First-principles data

With r2SCAN, we obtain for a Zn atom (bonded to 4 O; 2.93 Å from the defect) at interstitial H (charge -1; as a hydroxyl; nearest metals In at 2.5 Å, In at 2.8 Å, In at 2.8 Å, Ga at 2.8 Å and Zn at 2.9 Å) in amorphous In-Ga-Zn oxide (In:Ga:Zn = 10:1:1) (remark: not checked against measurements; a learned potential made the glass; it may ionize in a larger cell; metals trap two of the electrons, and in HSE06 such forms are almost never as stable as charge +1; includes a lasting rearrangement of the glass; without the cell's charged background, about 0.2 eV higher per unit of positive charge; with the core hole its sign may differ) a ΔE_B(Zn 1s, initial state) with respect to the pristine-film Zn average of 0.06 eV and a ΔE_B(Zn 1s, initial state) with respect to the same site in the defect-free cell of 0.06 eV. With optB88-vdW//r2SCAN+rVV10, we obtain for Mo(CO)6 adsorbed on a full inhibitor layer of pyridine (bound by pyridine → C5H4N* + ½ H2; 4.6 per nm²) on clean Mo(110) (surface cell area 1.54 nm²) (remark: not checked against measurements) a non-dissociative adsorption energy (negative if bound) of -0.57 eV. With optB88-vdW//rev-vdW-DF2, we obtain for the reaction SiCH3* → CH3* + Si* on Si-terminated tetragonal MoSi2(112) (remark: not checked against measurements; the surface itself rearranges) a reaction energy with each species adsorbed separately of -0.42 eV. Calculations on MoO2Cl⁺ formation from gas-phase MoO2Cl2 (e⁻ + MoO2Cl2 → MoO2Cl⁺ + Cl + 2e⁻) with PBE0-D3(BJ)//ωB97X-D3(BJ) (remark: not checked against measurements) yield a thermochemical reaction threshold ΔE(0 K) of 13.56 eV. Calculations on tetragonal (P42/nmc) HfO2 with Ce on 37.5% of the cation sites (stress-free, one quasi-random Hf20Ce12O64 cell) with LDA (remark: not checked against measurements; the tetragonal cell is distorted, and is tetragonal only on average) yield an orientationally averaged ε_∞ of 6.23. With optB88-vdW//rev-vdW-DF2, we obtain for HCHO/Co(0001) (remark: the same calculation in rev-vdW-DF2 missed its lab check) an adsorption energy E_ads (negative = bound) of -1.03 eV and an E_f [CH4(g)/H2O(g)/H2(g) reference] of 1.23 eV. With HSE06 on r2SCAN+rVV10 geometries, we obtain for Ba-doped tetragonal (P42/nmc) ZrO2 with Ba on 3.12% of cation sites and compensating vacancies on 1.56% of O sites (epitaxially strained to the (111) plane of the polar phase at -3% biaxial strain, in its own lowest-energy orientation, single Zr31BaO63 SQS) (remark: not checked against measurements; the tetragonal cell is distorted, and is tetragonal only on average) a top of the occupied states relative to that of the polar orthorhombic Pca2_1 film, anion-aligned of -0.17 eV and an E_CBM − E_CBM(polar Pca21 film), aligned at the anions of 0.16 eV. With transition-state theory on r2SCAN+rVV10, we obtain for the reaction Hf(NMe2)4 → C8H23HfN4* + H* (by C-H scission; Hf(NMe2)4 = tetrakis(dimethylamido)hafnium) at a full inhibitor layer of methanethiol (bound by MeSH → CH3S* + ½ H2; 8.1 per nm²), less one molecule per cell, on bare W(110) (1.48 nm² cell, gas at 10 Pa) (remark: not checked against measurements; a product has no bond to the surface, and might desorb; an unconfirmed saddle; the reference layer relaxed to a lower form; with estimated vibrations) a log10 of the backward rate constant (s⁻¹) at 250 °C of -4.1. Calculations on a C atom (in C2H4O2; bonded to 3 H and C) of reacted acetic acid (turned into C3H7O2 (with CH3 from the slab, on Si)) on amorphous SiO2 with 2.1 OSiMe3 and 2.1 OH per nm² (coverage 0.69 per nm²) with PBEsol ΔSCF on r2SCAN+rVV10 geometries (remark: its lab check passed, but had no case like this; one small patch, and a learned potential made the glass; the surface is metastable, as it has a lower form; other products may be lower) yield a C 1s binding energy (referenced to the vacuum level of the adsorbate-free surface, calibrated to one measured line) of 289.66 eV. Calculations on the gas-phase reaction Hf(NEtMe)(OMe)3 → Hf(NHMe)(OMe)3 + C2H4 with PBE0-D3(BJ) yield an absolute wavenumber of the transition state's imaginary normal mode of 914 cm^-1, a d(C-H) of the breaking bond in the transition state of 1.728 Å, a d(N-C) of the breaking bond in the transition state of 1.547 Å and a forming N-H bond length in the transition state of 1.142 Å. Calculations on one Sb atom on free-standing pristine monolayer 1H-WSe2 (where it lands) with r2SCAN+rVV10 (remark: this method missed its lab check) yield an absolute out-of-plane displacement from the sheet mid-plane of 4.81 Å. With r2SCAN+rVV10, we obtain for CF3COOH adsorbed on bare Si(100), with buckled dimers (p(2×2)) (coverage 0.85 per nm², intact) (remark: at best metastable, as a reacted form is lower in r2SCAN+rVV10) a q_ads (Bader, net) of -1.50 e and an adsorbate-induced shift of the vacuum level of 0.10 eV. With r2SCAN, we obtain for a Zn atom (bonded to 4 O and 1 H; to 4 O without the defect; 2.17 Å from the defect) at interstitial H (charge -1; as H on metal; nearest metals Zn at 1.7 Å, Zn at 1.8 Å, Zn at 2.2 Å, Zn at 2.7 Å and Zn at 2.9 Å) in amorphous In-Ga-Zn-O (In:Ga:Zn = 1:1:4) (remark: such values missed their lab check; a learned potential made the glass; usually not the lowest form at this charge) an electric quadrupole interaction constant C_Q(⁶⁷Zn) of 16.5 MHz and an electric field gradient asymmetry parameter of 0.65. With transition-state theory on optB88-vdW//r2SCAN+rVV10, we obtain for the reaction [C5H7O2]* + Ru(EtCp)(dmpd) → dmpd* + [C5H7O2]Ru(EtCp) (Ru(EtCp)(dmpd) = (2,4-dimethylpentadienyl)(ethylcyclopentadienyl)ruthenium) at a full inhibitor layer of acetylacetone (enol) (bound by Hacac + NH2* → C5H7O2* + NH3; 3.4 per nm²) on amorphous Si3N4 with 4.3 NH2 and 4.3 NH per nm² (1.16 nm² cell, gas at 10 Pa) (remark: not checked against measurements; a structure isn't fully relaxed; from a constrained structure, not a true saddle; its edge-sharing tetrahedra may be unusually reactive; one patch of a glass that a learned potential made; the slab has a lower form; with estimated vibrations) a log10 of the forward rate constant from the adsorbed state (s⁻¹) at 250 °C of -63.6. Calculations on a lattice Ge atom given an initial recoil energy in SiGe (space group F-43m) (E_PKA = 20.6 eV, one run, T = 0 K, 144 atoms, CN = 4 (Si), initial velocity along [1 0.08 0.09], 55° off the PKA→bonded neighbor vector, impact parameter b = 1.4 Å to Si 4.4 Å ahead) with PBEsol on r2SCAN geometries (remark: not checked against measurements) yield a stored defect energy after relaxation of 5.36 eV. With a collision-limit estimate on PBE0-D3(BJ), we obtain for the gas-phase reaction Co(triaz)2 → Co(triaz) + triaz (triaz: 1,3-diisopropyltriazenido) (remark: not checked against measurements; a ground state's spin is unsure) a log10 of the upper-bound first-order rate constant (s⁻¹) in the high-pressure limit at 200 °C of -20.9, a log10 of the upper-bound first-order rate constant (s⁻¹) in the high-pressure limit at 300 °C of -13.8 and a log10 of the upper-bound first-order rate constant (s⁻¹) in the high-pressure limit at 400 °C of -8.7. Calculations on a W atom (in F5W; bonded to 5 F, and to O of the surface) of the adsorbed product of the step O-H* + WF6 → O-WF5* + HF on surface-hydroxylated (0001) α-Al2O3 (areal density of bridging OH = 15.3 nm⁻²) (surface concentration Γ = 0.73 nm⁻²) with r2SCAN ΔSCF on r2SCAN+rVV10 geometries (remark: its lab check passed, but had no case like this; its calibration, in a metal, may not carry over; the product may have lower forms; less sure, as electrons probably drifted into a level that the hole pulls down; functionals disagree widely; less sure for a transition metal in a compound) yield a W 4f7/2 binding energy (referenced to the vacuum level of the adsorbate-free surface, calibrated to one measured line) of 41.25 eV. Calculations on ClF3 on hydroxylated monoclinic ZrO2(-111) with 4.5 bridging OH per nm² (intact molecule, surface coverage 0.75 nm^-2) with r2SCAN+rVV10 (remark: at best metastable, as a reacted form is lower in r2SCAN+rVV10) yield a surface distortion energy of 0.86 eV, an adsorbate distortion energy of 0.85 eV, an adsorbate-slab interaction energy, excluding deformation energies of -3.39 eV, an adsorption energy contribution from nonlocal vdW correlation of -0.29 eV, an adsorption-induced change in zero-point energy of 0.02 eV and an ω_max of the adsorbate (harmonic) of 579 cm^-1. With LAK on r2SCAN geometries, we obtain for a Ga atom (bonded to 4 O; 3.16 Å from the defect) at an O vacancy (charge +2; the missing O was bonded to 3 Ga; nearest metals Ga at 1.7 Å, Ga at 2.1 Å, Ga at 2.2 Å, Ga at 2.4 Å and Ga at 3.2 Å) in amorphous In-Ga oxide (In:Ga = 1:5) (remark: such values missed their lab check; a learned potential made the glass; the sign means little, as η is near 1) a ⁷¹Ga QCC (C_Q) of 34.8 MHz. With RPBE//rev-vdW-DF2, we obtain for the reaction Ir(CH2CHCH2)3* → Ir(CH2CHCH2)2(CH2CCH2)* + H* on Ir(111) an apparent activation energy relative to the gas-phase reactant of 0.55 eV. With transition-state theory on HSE06-D3(BJ)//r2SCAN+rVV10, we obtain for the reaction [C4H9S]* + Hf(NMe2)4 → NMe2* + [C4H9S]Hf(NMe2)3 (Hf(NMe2)4 = tetrakis(dimethylamido)hafnium) at a full inhibitor layer of butanethiol (bound by BuSH + OH* → C4H9S* + H2O; 3.3 per nm²), less one molecule per cell, on OH-terminated amorphous HfO2 (6.7 OH nm⁻²) (lateral cell area 1.19 nm², under 10 Pa of gas) (remark: not checked against measurements; from a constrained structure, not a true saddle; one patch of a glass that a learned potential made; the products lie above the transition state; the top may be a constrained point on the way into the layer; with estimated vibrations) a log10 of the forward rate constant from the adsorbed state (s⁻¹) at 250 °C of 9.9. With LC-ωPBE-D3(BJ)/SMD//B3LYP-D4 with no outer waters, we obtain for the aqueous equilibrium [Co(H2O)6]²⁺ + N2H4 ⇌ [Co(N2H4)(H2O)5]²⁺ + H2O (ligand, in any protonation state: hydrazine) (remark: the same calculation in ωB97M-V/SMD missed its lab check; the method's mean absolute error on like measurements is 8.8 log units) a log10 of the complex formation constant at 25 °C of 5.4. Calculations on a P_i center in GaP (charge +1, Cs symmetry, local vibrational mode: the 5th highest of 6 found about its light atoms, mostly of atoms other than the defect's P, in a phonon gap) with r2SCAN (remark: its lab check passed, but had no case like this; further local modes may be missing) yield a harmonic wavenumber ν̃ of 316 cm^-1. Calculations on a surface Si atom (bonded to 4 Ni and Si, and to I of the adsorbate; 0.1 Å above the adsorbate-free surface's top heavy atom) beside reacted SiH2I2 (split into SiH2 (on Ni and Si), I (on Ni) and I (on Si)) on clean (010) face of orthorhombic NiSi (Pnma, shortest axis b) (surface concentration Γ = 0.89 nm⁻²) with PBEsol ΔSCF on r2SCAN+rVV10 geometries (remark: its lab check passed, but had no case like this; the thin slab distorts; the surface is metastable, as it has a lower form; other products may be lower) yield a Si 2p3/2 BE (vs. E_F, one-point calibration to experiment) of 99.85 eV and a Si 2p3/2 binding energy shift relative to the substrate peak of 0.09 eV.